First-principles data

Crystal  Symmetry  System  Functional  Hole mass (harmonic mean over directions) [m_e]  Energy relative to the unstrained cell [meV/atom]  Mean in-plane stress, positive in tension [GPa]
CuAu-ordered Ga2PAs  P-4m2  -1.6% biaxial strain in the (001) plane  PBE+D3  0.133  5.157  -2.081